Formula	System	Method	Nearest-neighbour Bi–O distance, charge state 0 [Å]	Distance of the Bi atom from the lattice site, charge 0 [Å]	Nearest-neighbour Bi–O distance, charge state -1 [Å]	Distance of the Bi atom from the lattice site, charge -1 [Å]	Nearest-neighbour Bi–O distance, charge state -2 [Å]	Distance of the Bi atom from the lattice site, charge -2 [Å]
α-beryllia	substitutional Bi impurity at the Be site	HSE06 hybrid DFT	2.12	0.17	2.15	0.26	2.15	0.29